Calculated properties

When diffusion of the Al self-interstitial along the (10-14) twin boundary in corundum Al2O3 (q = +3 e) is calculated with HSE06 (remark: the same calculation in r2SCAN missed its lab check; no finite-size charge correction; the two grains differ in potential), the E_m along [1̄21̄0] is 2.38 eV, the E_m along [2̄021] is 2.02 eV and the lowest-direction migration energy relative to bulk is 0.62 eV.
We ran r2SCAN on silicon diffusion via vacancies in MoP [P6̄m2] (substituting for Mo, as a complex with a vacant Mo site) (remark: not checked against measurements; a structure wasn't relaxed in its final electronic state; activation energies built on it missed their lab check) and found that its in-plane migration barrier, (001) plane is 3.53 eV, its upper bound on the migration barrier for three-dimensional diffusion is 4.55 eV and its energy of the highest solute–vacancy exchange transition state above the lowest-energy solute–vacancy pair is 3.53 eV.
We ran r2SCAN on iron interstitial migration in NbN [P6̄m2] (remark: not checked against measurements) and found that its migration barrier in all three dimensions is 3.19 eV and its transition-state solution energy of Fe, highest saddle, vs. elemental bulk Fe is 9.94 eV.
We ran RPBE on r2SCAN geometries on Be migration by the interstitial mechanism in Ta4N3 [I4/mmm] (vacancy-ordered rock-salt structure) (remark: not checked against measurements; a lower path may be missing) and found that its in-plane migration barrier, (001) plane is 4.15 eV, its upper bound on the migration barrier for three-dimensional diffusion is 4.52 eV and its transition-state solution energy of Be, highest saddle, vs. elemental bulk Be is 5.44 eV.
We ran optB86b-vdW on r2SCAN geometries on Au migration by the vacancy mechanism in Ti2AlC [P63/mmc] (on Al's site, paired with a vacancy of Al) (remark: not checked against measurements; activation energies built on it missed their lab check) and found that its in-plane migration barrier, (001) plane is 0.88 eV and its energy of the highest solute–vacancy exchange transition state above the lowest-energy solute–vacancy pair is 0.28 eV.
We ran RPBE on diffusion of the Co vacancy along the Σ5 (310)[001] symmetric tilt grain boundary in fluorite CoSi2 (remark: not checked against measurements) and found that its E_m along [001] is 2.14 eV, its lowest-direction migration energy relative to bulk is -0.17 eV and its migration barrier in the easiest direction minus the bulk's, plus the segregation energy is -1.24 eV.
We ran PBEsol on r2SCAN geometries on calcium diffusion via vacancies in WSi₂ [I4/mmm] (substituting for Si, as a complex with a vacant Si site) (remark: not checked against measurements; activation energies built on it missed their lab check) and found that its in-plane migration barrier, (001) plane is 1.41 eV, its upper bound on the migration barrier for three-dimensional diffusion is 2.31 eV and its energy of the highest solute–vacancy exchange transition state above the lowest-energy solute–vacancy pair is 0.17 eV.
When diffusion of the pair of substitutional Ti and a vacancy on Al sites along the Σ5 (310)[001] symmetric tilt grain boundary in L12 Al3Sc is calculated with r2SCAN (remark: not checked against measurements), the E_m along [001] is 1.85 eV and the E_m along [13̄0] is 3.43 eV.
When antimony diffusion via vacancies in IrSi [Pnma] (replacing silicon, paired with a silicon vacancy, b the shortest and c the longest axis) is calculated with optB86b-vdW on r2SCAN geometries (remark: not checked against measurements; an upper bound; activation energies built on it missed their lab check), the E_m along [010] is 1.47 eV, the upper bound on the migration barrier for three-dimensional diffusion is 3.01 eV and the energy of the highest solute–vacancy exchange transition state above the lowest-energy solute–vacancy pair is 1.27 eV.
We ran r2SCAN on V migration by the vacancy mechanism in Nb4N3 [I4/mmm] (on Nb's site, paired with a vacancy of Nb) (remark: not checked against measurements; activation energies built on it missed their lab check) and found that its in-plane migration barrier, (001) plane is 3.36 eV, its upper bound on the migration barrier for three-dimensional diffusion is 4.26 eV and its energy of the highest solute–vacancy exchange transition state above the lowest-energy solute–vacancy pair is 2.97 eV.
When copper diffusion via vacancies in Mo₃Al [Pm3̄n] (substituting for Mo, as a complex with a vacant Mo site) is calculated with r2SCAN (remark: not checked against measurements; an upper bound; activation energies built on it missed their lab check), the E_m along [010] is 3.17 eV, the upper bound on the migration barrier for three-dimensional diffusion is 3.30 eV and the energy of the highest solute–vacancy exchange transition state above the lowest-energy solute–vacancy pair is 1.79 eV.
We ran PBEsol on r2SCAN geometries on La migration by the vacancy mechanism in CuAl2 [I4/mcm] (on Al's site, paired with a vacancy of Al) (remark: not checked against measurements; an upper bound; activation energies built on it missed their lab check) and found that its in-plane migration barrier, (110) plane is 2.21 eV, its upper bound on the migration barrier for three-dimensional diffusion is 2.44 eV and its energy of the highest solute–vacancy exchange transition state above the lowest-energy solute–vacancy pair is 1.73 eV.
We ran optB86b-vdW on r2SCAN geometries on tungsten interstitial migration in Pd₂Si [P6̄2m] (remark: not checked against measurements; a lower, disordered structure isn't counted; the whole cell distorts, so it may depend on the cell's size) and found that its in-plane migration barrier, (001) plane is 1.91 eV, its migration barrier in all three dimensions is 2.30 eV and its transition-state solution energy of W, highest saddle, vs. elemental bulk W is 4.70 eV.
We ran optB86b-vdW on r2SCAN geometries on platinum diffusion via vacancies in TaN [P6̄m2] (substituting for N, as a complex with a vacant N site) (remark: not checked against measurements; an upper bound; activation energies built on it missed their lab check) and found that its in-plane migration barrier, (001) plane is 4.16 eV, its upper bound on the migration barrier for three-dimensional diffusion is 4.41 eV and its energy of the highest solute–vacancy exchange transition state above the lowest-energy solute–vacancy pair is 1.29 eV.
When diffusion of the pair of substitutional S and a vacancy on Ni sites along the Σ5 (310)[001] symmetric tilt grain boundary in fluorite NiSi2 is calculated with RPBE (remark: not checked against measurements; a path might leave an antisite behind; a lower path may exist), the E_m along [001] is 2.52 eV and the E_m along [13̄0] is 2.51 eV.
We ran PBEsol on antimony interstitial migration in GaP (path: the lowest for long-range travel, charge -1) (remark: not checked against measurements) and found that its migration barrier is 1.50 eV.
When Cl migration by the vacancy mechanism in wurtzite BeO [P63mc] (path: the lowest for long-range travel within one plane, on O's site, paired with a vacancy of O, charge +3) is calculated with r2SCAN (remark: the pair may not be bound; not checked against measurements), the migration barrier is 2.46 eV.
When iridium interstitial migration in NbC [Fm3̄m] is calculated with RPBE on r2SCAN geometries (remark: not checked against measurements; the ideal crystal is unstable in this method), the migration barrier in all three dimensions is 1.90 eV, the transition-state solution energy of Ir, highest saddle, vs. elemental bulk Ir is 9.53 eV, the energy of the true interstitial relative to the lowest-energy configuration, in which it occupies a host site is 0.34 eV and the migration barrier for purely interstitial diffusion, without occupying a host lattice site is 1.56 eV.
When iridium diffusion via vacancies in HfB₂ [P6/mmm] (substituting for Hf, as a complex with a vacant Hf site) is calculated with optB86b-vdW on r2SCAN geometries (remark: not checked against measurements; activation energies built on it missed their lab check), the in-plane migration barrier, (001) plane is 5.04 eV, the upper bound on the migration barrier for three-dimensional diffusion is 8.39 eV and the energy of the highest solute–vacancy exchange transition state above the lowest-energy solute–vacancy pair is 2.71 eV.
When diffusion of the interstitial O along the coincidence interface of C54 TiSi2(001) with bcc Ta(110) (matched at 6:15 surface cells, rotated by 10.7°, Ta strained by 1.6% and 0.2%, with a the shortest axis and c the longest) is calculated with RPBE (remark: the same calculation in r2SCAN missed its lab check; an idealized interface; the defect probably lies lower away from the interface), the E_m along [110] is 1.71 eV, the migration barrier in the plane, perpendicular to [110] is 1.71 eV, the lowest-direction migration energy relative to bulk is 1.37 eV and the migration barrier in the easiest direction minus the bulk's, plus the segregation energy is -1.18 eV.
When diffusion of the pair of substitutional Mn and a vacancy on Ru sites along the Σ5 (310)[001] symmetric tilt grain boundary in CsCl-type RuAl is calculated with r2SCAN (remark: not checked against measurements), the E_m along [001] is 1.56 eV.
When diffusion of the pair of substitutional Ru and a vacancy on Ni sites along the (110) twin boundary in MnP-type NiSi is calculated with r2SCAN (remark: not checked against measurements), the E_m along [001] is 2.46 eV, the E_m along [11̄0] is 2.46 eV, the lowest-direction migration energy relative to bulk is -0.54 eV and the migration barrier in the easiest direction minus the bulk's, plus the segregation energy is -1.11 eV.
We ran PBEsol on diffusion of the Ti vacancy along the Σ11 (113)[1-10] symmetric tilt grain boundary in rock-salt TiN (remark: not checked against measurements; not relaxed in its magnetic state) and found that its E_m along [11̄0] is 1.23 eV, its lowest-direction migration energy relative to bulk is -2.79 eV and its migration barrier in the easiest direction minus the bulk's, plus the segregation energy is -3.17 eV.
When Y migration by the vacancy mechanism in NiAl [Pm-3m] (starting from Y on Ni's site and a vacancy of Ni, whose lowest pair has Y moved to Al's site) is calculated with PBEsol on r2SCAN geometries (remark: not checked against measurements; an upper bound; activation energies built on it missed their lab check), the migration barrier in all three dimensions is 2.63 eV and the energy of the highest solute–vacancy exchange transition state above the lowest-energy solute–vacancy pair is 0.69 eV.